- TiSi2 (titanium silicide) (Fddd, orthorhombic), one He atom captured by the Si monovacancy, He coordinated by 1 Ti, vacancy formation energy included, He referenced to He gas and removed Si to elemental Si: RPBE on rescaled r2SCAN geometries (remark: not checked against measurements) solution energy E_sol excluding zero-point energy 3.82 eV, E_sol incl. r2SCAN ZPE 3.91 eV
- the reaction MoNF3* → MoNF2* + F* on Mo/N-terminated β-Mo2N(001): r2SCAN+rVV10//rev-vdW-DF2 (remark: the same calculation in rev-vdW-DF2 missed its lab check) Ea from the adsorbed reactant 0.87 eV
- hydrogenated amorphous silicon carbonitride (SiCN:H) with 39% H (modelled as Si36N22C28H54), reaction Si-N + H2 → Si-H + H-N of one molecule with one Si-N bond, at one 1.77 Å bond picked as typical, with the attacked Si bonded to 1 N and 3 C, and the leaving N to 3 Si at angles of 113° and 119° to the bond: PBE0-D3(BJ) on r2SCAN+rVV10 geometries (remark: the glass is a bond-switching model; the highest of 2 saddles) calculated band gap Eg at Γ for the transition structure 5.15 eV
- H atom loss from gaseous OsH4 to form OsH3: ωB97M-V//ωB97X-D3(BJ) (remark: not checked against measurements) bond cleavage energy at 0 K 2.93 eV
- gas-phase dissociative ionization e⁻ + SiF2(SMe) → SiF(SMe)⁺ + F + 2 e⁻: ωB97M-V//ωB97X-D3(BJ) (remark: not checked against measurements) thermochemical threshold at 0 K 13.51 eV
- wurtzite AlN with In on 25% of the cation sites, with the dopants confined to every second basal plane, stress-free, Al36In12N48 cell: GGA-PBEsol (remark: not checked against measurements) cell parameter a 3.211 Å, lattice constant c 5.201 Å
- bare W(110), reaction W(CO)6 → W(CO)5* + CO*, 1.13 nm² cell, gas at 10 Pa: transition-state theory on rev-vdW-DF2//r2SCAN+rVV10 (remark: this method missed its lab check on sticking probabilities; a lower path may exist; other bonds change too; the adsorbed molecule has a nearly broken bond) Arrhenius Ea of the reaction from the adsorbed state at 250 °C 0.15 eV, log10 of the rate constant from the adsorbed state in s⁻¹ at 250 °C 10.6
- m-HfO2, silicon–vacancy complex (SiHf–VHf), charge -3, spin 1/2, about C1 symmetry, nucleus: O with 2 Hf at 2.11 to 2.21 Å, with the most spin: r2SCAN on HSE06 geometries eQV_zz/h at the ¹⁷O nucleus -14.4 MHz, atomic spin population (Voronoi partitioning) 0.842 electrons
- amorphous InGaZnO_x (In/Ga/Zn molar ratio 1/4/1), Ga atom (bonded to 5 O; 3.03 Å from the defect) at an O vacancy holding one H (charge -1; as H on metal; the missing O was bonded to 1 In and 2 Ga; nearest metals Ga at 1.4 Å, In at 1.9 Å, Ga at 2.1 Å, In at 3.4 Å and Ga at 3.5 Å): r²SCAN (remark: not checked against measurements; a learned potential made the glass; metals trap two of the electrons, and in HSE06 such forms are almost never as stable as charge +1; without the cell's charged background, about 0.2 eV higher per unit of positive charge; with the core hole its sign may differ) Ga 1s XPS binding energy shift (initial-state approximation) referenced to the mean of all Ga sites in the defect-free film -0.04 eV, Ga 1s binding energy shift in the initial-state approximation, relative to the same atom without the defect -0.23 eV
- HNMe2 adsorbed on bare amorphous InGaZnO4, non-dissociative adsorption, θ = 0.86 nm⁻²: HSE06-D3//r2SCAN+rVV10 (remark: not checked against measurements; one small patch, and a learned potential made the glass) binding energy to the surface (negative if bound) -1.88 eV
- two-atom system of uncharged Al and Cl in free space, lowest state found, head-on (180° c.m. scattering), c.m. energies: scalar-relativistic MP2 (remark: not checked against measurements) distance of closest approach r0 at E = 1 eV 1.538 Å, distance of closest approach r0 at E = 3 eV 1.486 Å, distance of closest approach r0 at E = 10 eV 1.362 Å, distance of closest approach r0 at E = 30 eV 1.171 Å, distance of closest approach r0 at E = 100 eV 0.875 Å, distance of closest approach r0 at E = 300 eV 0.622 Å
- amorphous InGaZnO_x (In/Ga/Zn molar ratio 10/1/1), O atom (neighbours In at 2.15 Å (which has 6 O), In at 2.22 Å (6 O), In at 2.26 Å (6 O), In at 2.34 Å (5 O); 3.87 Å from the defect) at an O vacancy (charge +2; the missing O was bonded to 3 In and 1 Zn; nearest metals In at 2.5 Å, In at 2.5 Å, In at 2.6 Å, Zn at 2.7 Å and In at 3.3 Å), 1 eV broadening, energies calibrated against the measured ZnO peak: r2SCAN with half a core hole (remark: such values missed their lab check; a learned potential made the glass) photon energy at which the O K-edge absorption cross section first reaches 0.25 Mb 531.41 eV, O K-edge absorption centroid position in the 528–548 eV window 537.93 eV, O K-edge XANES peak energy (peak 1 of 3) 533.5 eV, photon energy of O K-edge absorption peak 2 of 3 538.1 eV, O K-edge XAS peak energy E_peak (3rd of 3) 545.9 eV
- amorphous In-Ga-Zn oxide (In:Ga:Zn = 2:1:1), O atom (bonded to 2 In and 2 Zn at 1.89 to 2.29 Å), defect-free, quenched sample 5: LAK on r2SCAN geometries (remark: such values missed their lab check; a learned potential made the glass) ¹⁷O quadrupolar coupling constant C_Q 2.49 MHz
- reaction WO2(OH)⁺(g) → WO(OH)(g) + O⁺(g): ωB97M-V//ωB97X-D3(BJ) (remark: not checked against measurements) ΔE_diss(0 K) 11.69 eV
- Ru2Si (ruthenium silicide) (Pnma, orthorhombic), freestanding 0.99-nm-thick (001)-oriented thin film, 16-atomic-layer slab, both surfaces Si-terminated, unrelaxed spacing of 0.24 Å to the subsurface Ru layer, T = 300 K, transport along [100]: RPBE on rescaled r2SCAN geometries (remark: not checked against measurements) Sharvin conductance per unit width 5.31 G₀/nm, area-normalized ballistic conductance 0.413 ×10¹⁵ S/m², ratio of ballistic conductance per cross-sectional area to that of the bulk 0.825, ratio of electrical conductivity to that of the bulk for a common constant relaxation time 0.673
- Si(100)-(2×1):F with one F per dimer atom, etch step (*Si)2(*SiF)Si• + HCl(g) → (*Si)2(*SiF)SiCl + H(g) (the dangling bond taking Cl from HCl), cell area 1.18 nm²: r2SCAN+rVV10 ΔE_ZPE, adsorbed reactant to TS -0.17 eV, ΔE_ZPE of the transition state vs. separated reactants -0.12 eV, ZPE correction to the reactant adsorption energy 0.05 eV, ZPE correction to the reaction energy (separated reactants → separated products) -0.14 eV
- NMe3 adsorbed on bare Cu2O(111), non-dissociative adsorption, θ = 0.81 nm⁻²: r2SCAN+rVV10 closest bonding distance of adsorbate N to surface Cu 1.95 Å, largest change in C-N bond length on adsorption 0.032 Å
- Sc substituting for Al at the coincidence interface of Al3Sc(111) with Si-terminated 3C-SiC(111), antisite areal density 1/1.16 nm⁻², 4:13 coincidence-site supercell, twisted by 13.9°, with 4.1% and 4.1% strain on SiC: r²SCAN (remark: not checked against measurements; an idealized interface, with no sites tried inside the SiC; the conductor would break within itself first) fracture-surface segregation energy of an antisite atom in Al3Sc, from a bulk substitutional site to the Al3Sc fracture surface, negative if bound -0.66 eV
- electron-impact cracking of RuF2Cl2 gas to RuFCl2⁺ + F + 2e⁻: CCSD(T)//ωB97X-D3(BJ) (remark: not checked against measurements; some of this molecule's thresholds have a large triples correction; a ground state's spin is unsure) thermochemical threshold at 0 K 12.97 eV
- the gas-phase reaction Zr(OiPr)4 → Zr(OH)(OiPr)3 + propene: r2SCAN-D4//PBE0-D3(BJ) (remark: not checked against measurements; a structure keeps a stray imaginary mode) reaction enthalpy at 298 K 73.4 kJ/mol
- non-crystalline Si4O5N2, reaction Si-O + NH3 → Si-NH2 + H-O of one molecule with one Si-O bond, product structure, for one Si–O bond (1.65 Å, Si–O–Si angle 91°) chosen for a low-lying TS, with 2 O and 2 N around the attacked Si and 2 Si around the leaving O: r2SCAN+rVV10 (remark: a learned potential made the glass) leaving-group distance d(Si–O_lg) at the attacked Si 2.60 Å, Si–N_mol distance at the attacked Si 1.71 Å, distance between the attacking molecule's nitrogen and the transferring hydrogen 3.30 Å, d(O_leaving–H_transferred) 0.97 Å
- solid Hf(C5H5)(NMe2)2Cl, hypothetical molecular crystal, P21/c, primitive cell containing 4 f.u., structure prototype: the Ti analog: rev-vdW-DF2 (remark: this method missed its lab check on differences between like compounds; this functional's sublimation energies depend on the pseudopotentials) vibrationless sublimation energy Δ_subE at 0 K 96.9 kJ/mol, ΔH_sub(298 K) estimated as ΔE_static − 2RT 91.9 kJ/mol, intermolecular cohesive energy (molecules fixed in their crystal conformation) 102.5 kJ/mol, energy change upon gas-phase geometry optimization of a molecule extracted from the crystal -5.6 kJ/mol
- Ru-doped Σ13 (510)[001] symmetric tilt grain boundary of bcc Mo, substitutional at Mo site, 3.95 solute atoms/nm²: PBEsol + Landauer transport (remark: the same calculation in r2SCAN missed its lab check on pure metals' clean boundaries; may not be converged) excess specific resistance relative to the clean boundary 0.092 fΩ m², area-normalized resistance 0.652 fΩ m², mean electron reflectivity 45.4 %, Landauer G/A 0.6954 ×10¹⁵ S/m²
- wz-Al0.75Sc0.25N:Ca,Zr with 2.08% Ca and 2.08% Zr as percentages of all cation sites, fully relaxed, single Al34Sc12ZrCaN48 SQS: r2SCAN+rVV10 (remark: not checked against measurements) cell parameter a 3.244 Å, lattice constant c 5.022 Å
- InAs (indium arsenide) (F-43m, cubic), 90-degree Shockley partial, Burgers vector 1/6⟨112⟩, line along ⟨110⟩, glide plane (111), core structure: glide set, with the single-period reconstruction, dipole array with cores 21 Å apart: r²SCAN (remark: not checked against measurements; a filled level lies in the conduction band, which a lone core would probably empty) dislocation core energy per unit length (core radius rc = b), average of the As and In cores 0.189 eV/Å, total energy per unit length of dislocation line, E_core + Eel + ESF, As/In core average 0.462 eV/Å
- WSi2 (tungsten silicide) (I4/mmm, tetragonal), C randomly substituted for Si, 5.8 defects per 100 lattice sites, i.e. 9% of the Si sublattice: GGA-PBEsol (remark: many defects may have changed form on relaxing; some light atoms bonded to each other) ρ_calc 10.0 g/cm3, (V − V_perfect)/V_perfect at equal number of lattice sites (uncertainty ≥ 0.5 pp) -1.8 %
- amorphous In-Ga-Zn oxide (In:Ga:Zn = 3:1:1), Zn atom (bonded to 4 O; 3.43 Å from the defect) at an O vacancy (charge 0; the missing O was bonded to 2 In and 1 Zn; nearest metals In at 1.7 Å, Zn at 1.8 Å, In at 1.9 Å, In at 3.3 Å and Zn at 3.3 Å): LAK on r2SCAN geometries (remark: such values missed their lab check; a learned potential made the glass; it may ionize in a larger cell; includes a lasting rearrangement of the glass) ⁶⁷Zn NQCC (C_Q) 32.3 MHz
- interstitial H near the interface of SiO2 on the polar faces of 4H-SiC (model 3), 5.0 Å into the 4H-SiC from interface 1, the Si face, (0001), of 4H-SiC against SiO2, bonded to 1 C + 1 Si at charge +1, bonded to 4 Si at charge -1: r²SCAN (remark: one site in one model; a metastable level in HSE06; the same calculation in HSE06 missed its lab check) +1/0 trap level above the valence band edge of 4H-SiC 2.12 eV
- amorphous Si3N4 terminated with 4.3 F atoms and 4.3 NH groups per nm², etch step (*N)SiF3 + COF2(g) → *N(COF) + SiF4(g) (COF2 breaking the last Si-N back bond; once the site has reacted with 2 HF), initial d(Si-F) = 1.57, 1.58, 1.58 Å and d(Si-N) = 1.67 Å at the reacting Si, 1.67 Å bond broken, cell area 1.16 nm²: transition-state theory on r2SCAN+rVV10 (remark: this method missed its lab check on barriers; its edge-sharing tetrahedra may be unusually reactive; one patch of a glass that a learned potential made; one site of one small amorphous model; the surface is metastable, as it has a lower form) log10(r/s⁻¹) for barrier crossing per vacant site from the gas at 1 Torr and 25 °C -26.8, log10(r/s⁻¹) for barrier crossing per vacant site from the gas at 1 Torr and 250 °C -15.3, log10(r/s⁻¹) for barrier crossing per vacant site from the gas at 1 Torr and 600 °C -9.0, log10 k (k in s⁻¹, reaction from the adsorbed state, 25 °C) -23.5, log10 k (k in s⁻¹, reaction from the adsorbed state, 250 °C) -9.2, log10 k (k in s⁻¹, reaction from the adsorbed state, 600 °C) -1.6
- amorphous InGaZnO_x (In/Ga/Zn molar ratio 4/2/3), Zn atom (bonded to 3 O; 3.77 Å from the defect) at interstitial H (charge -1; as H on metal; nearest metals Zn at 1.6 Å, Zn at 2.0 Å, Ga at 2.5 Å, In at 3.2 Å and In at 3.2 Å): r²SCAN (remark: such values missed their lab check; a learned potential made the glass; usually not the lowest form at this charge) ⁶⁷Zn NQCC (C_Q) 50.9 MHz, ηQ 0.80
- decomposition of surface-bound Al(CH3)2Cl to surface-bound Al(CH3)Cl and CH3 on aluminum-terminated RuAl(100): harmonic transition-state theory on RPBE//rev-vdW-DF2 log₁₀ of the forward rate constant kf (s⁻¹) at 200 °C 4.9, log₁₀ of the forward rate constant kf (s⁻¹) at 300 °C 6.4, log₁₀ of the forward rate constant kf (s⁻¹) at 400 °C 7.4, base-10 logarithm of the per-site reverse rate constant in s⁻¹ at 300 °C and unit coverages 6.8, log10 of the reaction probability per incident gas molecule at 300 °C -5.0
- ZrNiH3 (Cmcm), r2SCAN structure, axes a < c < b: GGA-PBEsol average Fermi velocity 4.43 ×10⁵ m/s